[DFT-r2SCAN] Sc2AuAl3 (R-3m, #166): width of the photon-energy range with hyperbolic dispersion = 0.00 eV, avg. Im ε_inter for λ from 800 to 2500 nm = 30
[DFT-r2SCAN] Hf3Cu2Zn3 (P-62m, #189): width of the photon-energy range with hyperbolic dispersion = 0.00 eV, avg. Im ε_inter for λ from 800 to 2500 nm = 29
[DFT-r2SCAN] CaZnGa2 (Cmcm, #63): width of the photon-energy range with hyperbolic dispersion = 0.00 eV, avg. Im ε_inter for λ from 800 to 2500 nm = 32
[r2SCAN+rVV10] La2AsS (R-3m, #166): width of the photon-energy range with hyperbolic dispersion = 0.00 eV, avg. Im ε_inter for λ from 800 to 2500 nm = 0.94
[DFT-r2SCAN] La6RuAu5 (Immm, #71): width of the photon-energy range with hyperbolic dispersion = 0.00 eV, avg. Im ε_inter for λ from 800 to 2500 nm = 27
[r2SCAN+rVV10] NiPtTe4 (P2/m): width of the photon-energy range with hyperbolic dispersion = 0.00 eV, avg. Im ε_inter for λ from 800 to 2500 nm = 42
[DFT-r2SCAN] YPd2Ag3 (P6/mmm, #191): width of the photon-energy range with hyperbolic dispersion = 0.00 eV, avg. Im ε_inter for λ from 800 to 2500 nm = 36
[DFT-r2SCAN] Ca2Rh4Sn3 (Cmce, #64): width of the photon-energy range with hyperbolic dispersion = 0.00 eV, avg. Im ε_inter for λ from 800 to 2500 nm = 46
[DFT-r2SCAN] La2Au3ZnAl4 (P-4m2, #115): width of the photon-energy range with hyperbolic dispersion = 0.00 eV, avg. Im ε_inter for λ from 800 to 2500 nm = 29
[DFT-r2SCAN] Mg2Ni3Ge2 (R3m, #160): width of the photon-energy range with hyperbolic dispersion = 0.00 eV, avg. Im ε_inter for λ from 800 to 2500 nm = 29
[DFT-r2SCAN] Y6Zn2Ga (Immm, #71): width of the photon-energy range with hyperbolic dispersion = 0.00 eV, avg. Im ε_inter for λ from 800 to 2500 nm = 38
[DFT-r2SCAN] LaRhPd4 (Cmmm, #65): width of the photon-energy range with hyperbolic dispersion = 0.00 eV, avg. Im ε_inter for λ from 800 to 2500 nm = 36
[DFT-r2SCAN] La3InAl2 (P-3m1): width of the photon-energy range with hyperbolic dispersion = 0.00 eV, avg. Im ε_inter for λ from 800 to 2500 nm = 38
[DFT-r2SCAN] Sr3Pd4In2 (C2/m): width of the photon-energy range with hyperbolic dispersion = 0.00 eV, avg. Im ε_inter for λ from 800 to 2500 nm = 30
[DFT-r2SCAN] Ca2Zn3Ga (Cm, #8): width of the photon-energy range with hyperbolic dispersion = 0.00 eV, avg. Im ε_inter for λ from 800 to 2500 nm = 39
[DFT-r2SCAN] Zr6CuIn2 (P-62m, #189): width of the photon-energy range with hyperbolic dispersion = 0.00 eV, avg. Im ε_inter for λ from 800 to 2500 nm = 26